Simulation summary

Within PW91, FeAlNP in P3m1 (remark: not the ground state) is found to have a density of states within about 0.2 eV of the Fermi level of 0.731 states/eV per atom, a mean Fermi velocity of 2.664 10⁵ m/s, a spin polarisation near the Fermi level of -31.31 % and a largest spin moment on one atom of 3.083 μB.